We ran hybrid DFT (HSE06) on O vacancy near the amorphous SiO<sub>2</sub>/amorphous InGaZnO<sub>4</sub> interface (model 2) (6.6 Å deep in a-InGaZnO<sub>4</sub>, measured from interface 1) (remark: one site in one model; the glass itself may hold the carrier; a nearby site is lower; a lower state of another sort isn't counted; a lower structure may be missing; this method missed its lab check) and found that its (+2/0) charge transition level above the a-InGaZnO<sub>4</sub> VBM is 2.26 eV.
We ran HISS on an O vacancy near the interface of amorphous Al2O3 on amorphous InGaZnO4 (2.5 Å into the amorphous InGaZnO4 from interface 2, at a site bonded to 1 Ga + 2 In + 1 Zn) (remark: one site in one model; the glass itself may hold the carrier; a nearby site is lower; a lower state of another sort isn't counted; not converged with the cell's size; a lower structure may be missing; the same calculation in HSE06 missed its lab check) and found that its (+2/0) charge transition level above the a-InGaZnO<sub>4</sub> VBM is 2.80 eV.